Calculated properties

- initially clean β-Si3N4(10-10) surface after adsorption of 3.0 HCl molecules per nm², 1.32 nm² cell: HSE06//r²SCAN+rVV10 (remark: a rebuilt layer, which a real surface needn't reach) change in vacuum level on surface modification, aligned to the potential in the slab interior -0.44 eV
- hybrid organosilica glass (SiCOH) with CH2 substituted for one in four bridging oxygens (simulation cell Si32C16O48H32), one Ar atom: r²SCAN on r²SCAN+rVV10 geometries (remark: not checked against measurements; the glass is a bond-switching model) solution energy at the most stable site (relative to the free gas, negative if bound, median of 5 cells) -0.08 eV
- 4H-SiC(0001), with one OH on each top Si atom, reaction O-H* + HfCl4 → O-HfCl3* + HCl (first ligand exchange), 0.98 nm² cell: RPBE//r²SCAN+rVV10 (remark: r2SCAN+rVV10 missed its lab check on barriers; on the hexagonally stacked one of this polytype's two terraces) activation barrier from the adsorbed state 0.27 eV, ΔE‡ measured from the infinitely separated reactants 1.03 eV, E_b,rev referenced to the adsorbed products 0.85 eV, ΔE‡_overall, largest rise from any state to a subsequent one, desorption step included 1.03 eV
- Si-CH3-terminated amorphous SiO2 (4.1 groups per nm²), reaction MoCl5 → MoCl4(CH3)* + Cl* (in which the surface's Si-C bond parts, with what it took from the surface in brackets), 1.45 nm² cell: r²SCAN+rVV10 (remark: one patch of a glass that a learned potential made; the slab may have a lower form) Cl–Si separation at the saddle point for the bond that forms 2.63 Å, Si–C separation at the saddle point for the bond that breaks 2.36 Å, lower bound on the imaginary frequency of the transition state 125 cm-1, zero-point vibrational energy (ZPVE) correction to the transition-state energy vs separated reactants 0.00 eV
- amorphous mixed oxide of indium, gallium and zinc in the atomic proportions 10:1:1, H on metal at an O vacancy holding one H (charge +1): LAK on r²SCAN geometries (remark: such values missed their lab check, which had only other elements; a learned potential made the glass) ²H nuclear quadrupole coupling constant C_Q (mean absolute value, 12 sites) 0.051 MHz, min. absolute ²H QCC (C_Q, 12 sites) 0.025 MHz, upper end of the range of ²H C_Q magnitudes at 12 sites 0.066 MHz, spread (1 s.d.) in the absolute value of the nuclear quadrupole coupling constant C_Q of ²H among 12 sites 0.015 MHz
- gas-phase reaction BaMe2 → BaMe + Me: PBE0-D3(BJ) interatomic distance from barium to the carbon atom of the leaving ligand in the reactant 2.619 Å, total WMBO to the leaving ligand 0.47, k_rel (relaxed force constant) of the bond undergoing dissociation 87 N/m, Bader fragment charge of the leaving ligand before dissociation -0.71 e, unrelaxed electronic dissociation energy 240 kJ mol⁻¹
- amorphous oxide of In and Zn in the atomic ratio 5:1, In atom (bonded to 6 O; 3.52 Å from the defect) at interstitial H (charge +1; as a hydroxyl; nearest metals In at 2.4 Å, Zn at 2.5 Å, In at 2.6 Å, Zn at 2.9 Å and In at 3.2 Å): r2SCAN (remark: such values missed their lab check, which had only other elements; a learned potential made the glass) indium-115 quadrupolar coupling C_Q 263 MHz, electric field gradient asymmetry parameter 0.22
- N vacancy with added O near the interface of SiO2 on Si3N4, 1.1 Å into the amorphous SiO2 from interface 1: HSE06 (remark: one site in one model) total spin magnetisation in charge state +1 0.00 μ_B, d_min of the O atom (bond to Si, q = +1) 1.716 Å, IAO charge of the O atom, charge state +1 -0.85 e
- Al(CH3)3 on the Al-terminated CuAl2(001) slab (θ phase, initial Cl adatom density 5.5 per nm²), 1.46 nm² cell: rev-vdW-DF2 (remark: the surface itself rearranges; the layer rearranges into a higher form than its reference, and a lower one may exist) closest C(ads)–Al(surf) contact 2.07 Å, longest Al–C bond in the adsorbed species 2.27 Å
- tetragonal LaNi2Ge2 (I4/mmm), r2SCAN structure: HSE06 a-axis ρ₀λ figure of merit in the constant-mean-free-path approximation 13.0 ×10⁻¹⁶ Ω m², resistivity–mean free path product for transport along c, constant-λ approximation 9.55 ×10⁻¹⁶ Ω m², resistivity × mean free path (constant MFP, based on direction-averaged conductivity) 11.6 ×10⁻¹⁶ Ω m²
- borophosphosilicate glass with three B and two P to 14 Si (modelled as Si28B6P4O75), reaction P-O + H2O → P-OH + H-O of one molecule with one P-O bond, at one 1.57 Å bond picked for a low transition state, with the attacked P bonded to 4 O, and the leaving O to 1 P and 1 Si at an angle of 128° to the bond, at the transition state: r²SCAN+rVV10 (remark: the glass is a bond-switching model; the highest of 2 saddles; the H passes by way of another atom; a higher saddle may lie on the way) imaginary vibrational frequency with the remaining glass atoms frozen 1235 cm-1, leaving-group distance d(P–O_lg) at the attacked P 1.61 Å, separation between the P under attack and the incoming molecule's O 1.96 Å, distance between the attacking molecule's oxygen and the transferring hydrogen 1.23 Å, d(O_leaving–H_transferred) 3.32 Å
- reaction Ti(C6H6)2* → Ti(cyclo[CCHCHCHCHCH])(C6H6)* + H* on Al-terminated γ-TiAl(110): optB88-vdW//rev-vdW-DF2 (remark: the same calculation in rev-vdW-DF2 missed its lab check; the barrier may be too low, as DFT didn't follow the whole path) activation energy from the adsorbed reactant 0.73 eV, energy of the activated complex relative to the reactant in the gas phase -0.10 eV
- initially unpassivated TiN(100) with fluorine adsorbed to an areal density of 11.2 atoms/nm², reaction F(g) → F(surface), 0.71 nm² cell: RPBE//r²SCAN+rVV10 (remark: not checked against measurements; the slab may be too thin) average reaction energy from zero to this coverage -4.72 eV
- gas-phase ion-pair formation e⁻ + Al(nPr)Cl2 → Al(nPr)Cl⁺ + Cl⁻ + e⁻: CCSD(T)//ωB97X-D3(BJ) (remark: not checked against measurements) E_th (thermochemical, 0 K) 8.17 eV
- monoclinic HfO2 (P2_1/c), In(Hf)-V(O) complex, charge 0, spin 1/2, on the O site with 3 Hf at a mean 2.08 Å, about C1 symmetry, nucleus: In with 5 O at 2.12 to 2.32 Å, part of the defect and with the most spin: PBEsol on HSE06 geometries (remark: this charge is never the stable one; the isotropic part lacks core polarization) isotropic hyperfine coupling constant a_iso for ¹¹⁵In 3117 MHz, axial hyperfine parameter b for indium-115 (with A∥ = a + 2b) 62.6 MHz
- gas-phase ion-pair dissociation e⁻ + SnF(NH2) → Sn(NH2)⁺ + F⁻ + e⁻: CCSD(T)//ωB97X-D3(BJ) (remark: not checked against measurements) E_th (thermochemical, 0 K) 8.52 eV
- Nb (Im-3m), Cu migration by the vacancy mechanism, path: the lowest for long-range travel, on Nb's site, paired with a vacancy of Nb: PBEsol (remark: this method makes the host too soft in shear; an unconfirmed saddle; this method missed its lab check) dE_m/dε for in-plane biaxial strain, (110) plane (ε > 0 in tension, min. over orientations) -52 meV/%, highest slope of migration energy vs. tensile biaxial strain in the (110) plane among hop orientations 29 meV/%, dE_m/dε (uniaxial stress ∥ [100], tensile ε > 0) -7 meV/%
- reaction Mo(NH2)Cp2* → MoCp2(NH)* + H* on Mo/N-terminated β-Mo2N(001): RPBE//rev-vdW-DF2 (remark: this method puts whole depositions too far uphill; the program warned about an electronic state) ΔE of reaction with adsorbates at infinite separation -0.10 eV
- second transition state in the aqueous cleavage of the Si-Si bond of Si(BH3⁻)(SiH3)(OH)-SiH3 (a cluster model of silicon with boron) by F⁻, 3 further explicit waters, etchant at 1 mol/L, direct path with no adduct; at this point: H transfer: B3LYP-D4/C-PCM (remark: continuum solvation is poor at so high a charge) silicon–silicon separation along the bond to the leaving group 4.071 Å, imaginary frequency magnitude 1104 cm-1
- oxygen vacancy (V_O) close to the interface between amorphous HfO2 and amorphous InGa3Zn2O8, 2.0 Å into the amorphous HfO2 from interface 1, total charge +1, reaction: H in the O vacancy → the vacancy + H on a nearby anion: r²SCAN + harmonic transition-state theory (remark: one path at one site in one model; may include a change elsewhere in the stack; only H's modes are counted; no tunnelling; not checked against measurements) hydrogen-to-deuterium isotope effect on the forward reaction rate at 125 °C 1.8, hydrogen-to-deuterium isotope effect on the forward reaction rate at 400 °C 1.6
- isolated neutral S–Zn diatomic system, lowest electronic state found, head-on collision, by centre-of-mass energy: scalar-relativistic CCSD(T) (remark: not checked against measurements) r_min at 1000 eV 0.4881 Å, r_min at 3000 eV 0.3251 Å
- substitutional molybdenum on an nickel site in a-Ni55W45, mean over sites: RPBE on r²SCAN geometries (remark: not checked against measurements; a learned potential made the glass) substitution energy with bulk Mo and bulk Ni as reference states 0.53 eV
- (2×1) Si(100) with Br on every dimer atom, one each, etch step (*Si)2(*SiBr)SiBr + Br2(g) → (*Si)2SiBr2 + *SiBr2 (Br2 breaking the Si-Si dimer bond), 1.18 nm² cell: r²SCAN+rVV10 (remark: not checked against measurements) reactant adsorption energy before reaction (negative means binding) -0.25 eV
- Mo(CO)(NO)* dissociation into Mo(CO)* and NO* on Mo(110): harmonic transition-state theory on optB88-vdW//rev-vdW-DF2 (remark: the same calculation in rev-vdW-DF2 missed its lab check on barriers; the saddle has no imaginary mode on a rigid slab; an earlier saddle may be higher) log10 of the forward rate coefficient in s⁻¹ at 200 °C 4.8, log10 of the forward rate coefficient in s⁻¹ at 300 °C 6.2, log10 of the forward rate coefficient in s⁻¹ at 400 °C 7.1, log₁₀(k_−1/s⁻¹), reverse step, per site with θ = 1 for each reacting adsorbate, T = 300 °C 10.0